Calculated properties

Task: estimate the HSE result for tetragonal NbNi2Si2 (I4/mmm) (remark: without LO-TO splitting).
Answer: maximum zone-center phonon frequency (no LO-TO splitting) 552 1/cm